Calculated properties

AlGa6N7 (C2/m, #12) by HSE06+D3(BJ)-ATM -> calculated energy gap 2.02 eV
GaInY2O6 (R3, #146), pressure: 16 GPa by PET-OMAD-S (machine-learned potential) -> atomic volume 11.6 Å³ per atom
TaCo3Ag2O8 (C2/m, #12) by PBE+U -> unit cell dimension a 10.27 angstrom, unit-cell parameter b 6.483 angstrom, cell parameter along the c axis 6.241 angstrom, β (conventional cell) 124.3 °
WCdMg2Te6 (Pmmn, #59) by PBE (remark: doubtful: it includes the strain energy of another functional's geometry) -> relative energy E_rel (reference: Imm2 structure) -8.30 meV atom⁻¹
W4S3Se5 (P3m1, #156), under biaxial strain of -1.5% in the (0001) plane by GFN1-xTB (tight binding) -> E_strain 5.615 meV atom⁻¹, average in-plane normal stress (+ tensile, − compressive) -3.440 GPa
BiNa6SbO8 (P2, #3), under biaxial strain of -3% in the (100) plane by PBEsol -> longest O–neighbour distance in the first coordination sphere 2.443 angstrom, perpendicular strain ε⊥ along the (100) normal 1.546 %
WC-type NbN, under biaxial strain of +1.5% in the (0001) plane by PBEsol -> unit cell dimension a 2.978 angstrom, cell parameter along the c axis 2.841 angstrom, ρ_calc 8.137 g/cc, average nearest-neighbor distance ⟨dNN⟩ 2.230 angstrom, minimum distance from Nb to its nearest neighbors 2.230 angstrom, longest Nb–neighbour distance in the first coordination sphere 2.230 angstrom [experimental value: unstrained NbN (WC type, P-6m2): a = 2.95, c = 2.772 Å (N-deficient, NbN0.80-NbN0.90); unstrained NbN (cubic, Fm-3m): density = 8310 kg/m³]
InAgCl4 (C2/m, #12), under biaxial strain of -0.75% in the (100) plane by PBE+D3(BJ) -> static k value 7.1